1. amorphous La66Al34 oxynitride with 16% N: r²SCAN+rVV10 (remark: a learned potential made the glass) mass density 5.494 g/cm3, modulus of elasticity in tension 91.3 GPa, mean cationic coordination number ⟨CN⟩ 5.64, bond length averaged over all bonds 2.324 Å, formation energy per atom -3.19 eV per atom
2. amorphous silicon phosphorus zinc lanthanum oxide (P/(Si+P+Zn+La) = 0.21, Zn/(Si+P+Zn+La) = 0.09, La/(Si+P+Zn+La) = 0.07): DFT (r2SCAN) (remark: a learned potential made the glass) static relative permittivity ε$_{r}$ 5.34